Calculated properties

At the RPBE at r2SCAN's lattice level, a complex of a Si vacancy and interstitial H in alpha-quartz silicon dioxide (#154) (charge -3, C1 symmetry, local vibrational mode: the 2nd highest of 3, a bend or wag of H across its bond to O) (remark: may depend on the cell's size and k-points; may lie within the host's longitudinal optical band) shows an ω_harm of 1234 1/cm.

At the PBEsol level, the band of the symmetric B-H stretch of BH2 bonded to Si (one mode per cell) at the reacting site after the step BH3(g) → BH2* + H* (at an adatom and the nearest rest atom (bare Si and bare Si)) on clean Si(111)-2×2 with adatoms (slab model with a cell area of 1.5 nm²) (remark: the product may have lower forms) shows a harmonic vibrational wavenumber ν̃ of 2482 1/cm.

At the rev-vdW-DF2 level, the band of the N-H stretch of hydrogen-bonded NH bonded to two Si (mixed with the antisymmetric C-H stretch of CH2 bonded to C and Si; the lower in wavenumber of 2 such; 2 modes per cell) at the reacting site after the step N-H* + Si(nPr)Cl3 → N-Si(nPr)Cl2* + HCl on β-Si3N4(0001) with 6.0 NH2/nm² and 6.0 NH/nm² (slab model with a cell area of 1.5 nm²) (remark: such values missed their lab check in r2SCAN+rVV10; the product may have lower forms) shows an intensity-weighted ⟨ν̃_harm⟩ of 2935 1/cm.

According to RPBE at r2SCAN's lattice, a complex of Si replacing Hf and Si replacing Hf in m-hafnia (charge 0, C1 symmetry, local vibrational mode: the highest of 2, mainly a stretch of O-Si) (remark: its lab check passed, but had no case like this) has an ω_harm of 911 1/cm.